Calculated properties

Task: estimate the r2SCAN result for Cu3Nb4O12 (space group Im-3, no. 204).
Answer: calculated band gap 0.00 eV

Task: estimate the a learned potential, on slabs that it relaxed and DFT didn't result for SrCu2SiSe4 (space group P3121, no. 152).
Answer: area-weighted surface energy of the Wulff shape (MLIP-relaxed slabs, no DFT relaxation) 0.52 J m⁻², area fraction of the dominant facet family in the Wulff shape (MLIP-relaxed slabs, no DFT relaxation) 35 %, equilibrium morphology flatness from MLFF-optimised slabs without DFT re-optimisation 1, equilibrium crystal shape (ECS) elongation from MLFF-relaxed slabs without DFT relaxation 1.08 and sphericity Ψ of the Wulff construction from slabs optimized with a machine-learned interatomic potential and not with DFT 0.94